single Cr atom on free-standing monolayer 1H-MoS2 with a V_MoS3 vacancy complex (one Mo and three neighbouring S, cut from the upper face); r2SCAN+rVV10 (remark: this method missed its lab check); adsorption energy at the most stable site, relative to the isolated atom (positive = bound): 4.55 eV; relative energy of the permeation transition state (reference: isolated atom): -4.37 eV; energy at the most stable site relative to bulk Cr: -0.80 eV; transition-state energy for passing through the sheet, relative to bulk Cr: -0.62 eV; energy at the global minimum site vs. adatom on the pristine sheet: -3.18 eV; transition-state energy for passing through the sheet, relative to an adatom on the pristine sheet: -2.99 eV
one Ir atom on free-standing monolayer 1T-PtS2 with two S vacancies, one in each face and as close as they can be; RPBE on r2SCAN+rVV10 geometries (remark: the same calculation in r2SCAN+rVV10 missed its lab check; the empty opening is metastable; a lower state that displaces an atom of the sheet isn't counted); adsorption energy at the most stable site, relative to the isolated atom (positive = bound): 4.29 eV; energy at the global minimum site vs. adatom on the pristine sheet: -1.41 eV
isolated Na atom on free-standing monolayer 1H-MoS2 with one ring bounded by three vacant S columns; HSE06+rVV10 on r2SCAN+rVV10 geometries (remark: the same calculation in r2SCAN+rVV10 missed its lab check); adsorption energy at the most stable site, relative to the isolated atom (positive = bound): 2.85 eV; relative energy of the permeation transition state (reference: isolated atom): 0.88 eV; energy at the global minimum site vs. adatom on the pristine sheet: -1.39 eV; transition-state energy for passing through the sheet, relative to an adatom on the pristine sheet: 2.35 eV
Cu in Fm-3m, No. 225, Ag_Cu-C_i pair, cell with 108 lattice sites, defect–defect distance 2.16 Å, 4 bridging host atoms, C 5-fold coordinated to Cu; RPBE on rescaled r2SCAN geometries (remark: not checked against measurements); E_bind (> 0 attractive, < 0 repulsive): -0.398 eV
one Fe atom on free-standing monolayer 1H-MoTe2 with one Mo vacancy; RPBE on r2SCAN+rVV10 geometries (remark: the same calculation in r2SCAN+rVV10 missed its lab check); adsorption energy at the most stable site, relative to the isolated atom (positive = bound): 6.45 eV; energy at the global minimum site vs. adatom on the pristine sheet: -5.47 eV
one Ir atom on free-standing monolayer h-BN with a four-atom hole (one B and its three neighbours); rev-vdW-DF2 on r2SCAN+rVV10 geometries (remark: the same calculation in r2SCAN+rVV10 missed its lab check); adsorption energy at the most stable site, relative to the isolated atom (positive = bound): 5.72 eV; relative energy of the permeation transition state (reference: isolated atom): -5.70 eV; energy at the global minimum site vs. adatom on the pristine sheet: -4.73 eV; transition-state energy for passing through the sheet, relative to an adatom on the pristine sheet: -4.71 eV
one Ta atom on free-standing monolayer 1H-MoS2 with a vacancy of one Mo and three of its S neighbours (cut from the upper face); rev-vdW-DF2 on r2SCAN+rVV10 geometries (remark: the same calculation in r2SCAN+rVV10 missed its lab check); adsorption energy at the most stable site, relative to the isolated atom (positive = bound): 9.83 eV; energy at the global minimum site vs. adatom on the pristine sheet: -6.66 eV
isolated Zr atom on free-standing monolayer 1H-MoS2 with one ring bounded by three vacant S columns; r2SCAN+rVV10 (remark: this method missed its lab check); adsorption energy at the most stable site, relative to the isolated atom (positive = bound): 7.39 eV; relative energy of the permeation transition state (reference: isolated atom): -4.88 eV; energy at the most stable site relative to bulk Zr: -1.44 eV; transition-state energy for passing through the sheet, relative to bulk Zr: 1.07 eV; energy at the global minimum site vs. adatom on the pristine sheet: -4.43 eV; transition-state energy for passing through the sheet, relative to an adatom on the pristine sheet: -1.92 eV
one Ru adatom on free-standing monolayer 1H-MoS2 with one Mo replaced by Nb; r2SCAN+rVV10 (remark: this method missed its lab check); adsorption energy at the most stable site, relative to the isolated atom (positive = bound): 3.90 eV; relative energy of the permeation transition state (reference: isolated atom): -0.54 eV; energy at the most stable site relative to bulk Ru: 2.77 eV; transition-state energy for passing through the sheet, relative to bulk Ru: 6.13 eV; energy at the global minimum site vs. adatom on the pristine sheet: -1.05 eV; transition-state energy for passing through the sheet, relative to an adatom on the pristine sheet: 2.31 eV
Cu-Al compound CuAl2 in I4/mcm, No. 140, C-N interstitial pair, θ phase, 96-atom host supercell, pair separation 3.47 Å, 1 common host neighbor, C coordinated by 5 Al and N by 4 Al; DFT-r2SCAN (remark: not checked against measurements); E_bind (> 0 attractive, < 0 repulsive): 0.275 eV
single Au atom on suspended 1H-MoS2 monolayer with a 21.8° 5-7 tilt grain boundary having Mo-Mo bonds; r2SCAN+rVV10 (remark: this method missed its lab check); adsorption energy at the most stable site, relative to the isolated atom (positive = bound): 2.56 eV; relative energy of the permeation transition state (reference: isolated atom): -0.50 eV; energy at the most stable site relative to bulk Au: 1.26 eV; transition-state energy for passing through the sheet, relative to bulk Au: 3.31 eV; energy at the global minimum site vs. adatom on the pristine sheet: -1.51 eV; transition-state energy for passing through the sheet, relative to an adatom on the pristine sheet: 0.54 eV
one Ca atom on free-standing pristine monolayer 1T-PtS2; HSE06+rVV10 on r2SCAN+rVV10 geometries (remark: the same calculation in r2SCAN+rVV10 missed its lab check); adsorption energy at the most stable site, relative to the isolated atom (positive = bound): 3.07 eV; relative energy of the permeation transition state (reference: isolated atom): 0.39 eV
isolated Zr atom on a suspended pristine 1H-TaS2 monolayer; rev-vdW-DF2 (remark: the same calculation in r2SCAN+rVV10 missed its lab check); adsorption energy at the most stable site, relative to the isolated atom (positive = bound): 7.47 eV; relative energy of the permeation transition state (reference: isolated atom): -3.56 eV; energy at the most stable site relative to bulk Zr: -1.12 eV; transition-state energy for passing through the sheet, relative to bulk Zr: 2.80 eV
one Al atom on suspended single-layer 1H-WSe2 with one O substituting for Se on the upper side; HSE06+rVV10 on r2SCAN+rVV10 geometries (remark: the same calculation in r2SCAN+rVV10 missed its lab check); adsorption energy at the most stable site, relative to the isolated atom (positive = bound): 1.90 eV; relative energy of the permeation transition state (reference: isolated atom): 1.15 eV; energy at the global minimum site vs. adatom on the pristine sheet: -0.87 eV; transition-state energy for passing through the sheet, relative to an adatom on the pristine sheet: 2.18 eV
one Pd atom on free-standing monolayer InSe with one Se vacancy in the upper face; rev-vdW-DF2 on r2SCAN+rVV10 geometries (remark: the same calculation in r2SCAN+rVV10 missed its lab check); adsorption energy at the most stable site, relative to the isolated atom (positive = bound): 4.72 eV; relative energy of the permeation transition state (reference: isolated atom): -2.65 eV
one H atom on free-standing monolayer h-BN with a divacancy; rev-vdW-DF2 on r2SCAN+rVV10 geometries (remark: barely checked against measurements); adsorption energy at the most favorable site (isolated-atom reference, positive if exothermic): 4.55 eV; energy relative to ½ H2 (at its deepest site): -2.13 eV; energy relative to an adatom on the pristine sheet (at its deepest site): -4.48 eV
one Sn atom on free-standing monolayer graphene with three missing atoms forming a trivacancy; r2SCAN+rVV10 (remark: this method missed its lab check); adsorption energy at the most stable site, relative to the isolated atom (positive = bound): 4.62 eV; relative energy of the permeation transition state (reference: isolated atom): -3.86 eV; energy at the most stable site relative to bulk Sn: -1.23 eV; transition-state energy for passing through the sheet, relative to bulk Sn: -0.47 eV; energy at the global minimum site vs. adatom on the pristine sheet: -4.15 eV; transition-state energy for passing through the sheet, relative to an adatom on the pristine sheet: -3.40 eV
Fe/1H-WS2 free-standing monolayer with two adjacent top-face S monovacancies (one Fe atom); r2SCAN+rVV10 (remark: this method missed its lab check); adsorption energy at the most stable site, relative to the isolated atom (positive = bound): 3.85 eV; relative energy of the permeation transition state (reference: isolated atom): -0.16 eV; energy at the most stable site relative to bulk Fe: 1.04 eV; transition-state energy for passing through the sheet, relative to bulk Fe: 4.72 eV; energy at the global minimum site vs. adatom on the pristine sheet: -2.19 eV; transition-state energy for passing through the sheet, relative to an adatom on the pristine sheet: 1.49 eV
single Sn atom on defective monolayer h-BN (divacancy, free-standing); rev-vdW-DF2 on r2SCAN+rVV10 geometries (remark: the same calculation in r2SCAN+rVV10 missed its lab check); adsorption energy at the most stable site, relative to the isolated atom (positive = bound): 6.71 eV; relative energy of the permeation transition state (reference: isolated atom): -5.27 eV; energy at the global minimum site vs. adatom on the pristine sheet: -6.19 eV; transition-state energy for passing through the sheet, relative to an adatom on the pristine sheet: -4.76 eV
one Sb atom on free-standing monolayer 1H-MoS2 with Re in place of one Mo; HSE06+rVV10 on r2SCAN+rVV10 geometries (remark: the same calculation in r2SCAN+rVV10 missed its lab check; may not be converged; a lower state that displaces an atom of the sheet isn't counted); adsorption energy at the most stable site, relative to the isolated atom (positive = bound): 0.62 eV; energy at the global minimum site vs. adatom on the pristine sheet: -0.31 eV
one W atom on free-standing monolayer graphene with a V2 defect singly H-terminated at all 4 rim sites; rev-vdW-DF2 on r2SCAN+rVV10 geometries (remark: the same calculation in r2SCAN+rVV10 missed its lab check; a lower state that displaces an atom of the sheet isn't counted); adsorption energy at the most stable site, relative to the isolated atom (positive = bound): 1.00 eV; energy at the global minimum site vs. adatom on the pristine sheet: -0.32 eV
one Sr atom on unsupported monolayer h-BN with a four-atom pore (one N and its three neighbours missing); rev-vdW-DF2 on r2SCAN+rVV10 geometries (remark: the same calculation in r2SCAN+rVV10 missed its lab check); adsorption energy at the most stable site, relative to the isolated atom (positive = bound): 7.63 eV; relative energy of the permeation transition state (reference: isolated atom): -7.57 eV; energy at the global minimum site vs. adatom on the pristine sheet: -7.40 eV; transition-state energy for passing through the sheet, relative to an adatom on the pristine sheet: -7.34 eV
lone sodium (Na) atom on free-standing monolayer h-BN with an isolated B vacancy, lattice stretched 4% in both in-plane directions; r2SCAN+rVV10 (remark: this method missed its lab check); adsorption energy at the most stable site, relative to the isolated atom (positive = bound): 4.01 eV; relative energy of the permeation transition state (reference: isolated atom): -1.74 eV; energy at the most stable site relative to bulk Na: -2.88 eV; transition-state energy for passing through the sheet, relative to bulk Na: -0.60 eV; energy at the global minimum site vs. adatom on the pristine sheet: -3.87 eV; transition-state energy for passing through the sheet, relative to an adatom on the pristine sheet: -1.59 eV
Al in Fm-3m, W-O pair (W on Al's site and interstitial O), 108-site supercell, 3.44 Å apart, sharing 2 host neighbours, O beside 4 Al; PBEsol on rescaled r2SCAN geometries (remark: not checked against measurements; takes r2SCAN's k-mesh correction, which is too large for this functional; may not be converged with the k-mesh); E_bind (> 0 attractive, < 0 repulsive): 0.038 eV